GGA-PBE run on HfZrCo6B (P4mm), -3.6% biaxial strain in the (100) plane finished: density of states N(E) averaged over approximately EF ± 0.2 eV = 0.694 states/eV per atom, near-EF spin polarization = -55.74 %, maximum spin magnetic moment on a single atom = 0.836 μ_B, energy relative to the unstrained structure = 38.50 meV/atom, mean in-plane stress σ∥ (positive = tensile) = -15.21 GPa
GGA-PBEsol run on CuMnS2 (R-3m) (remark: not the ground state) finished: density of states N(E) averaged over approximately EF ± 0.2 eV = 0.270 states/eV per atom, mean carrier speed at the Fermi energy = 6.313 10⁵ m/s, near-EF spin polarization = 98.43 %, maximum spin magnetic moment on a single atom = 4.291 μ_B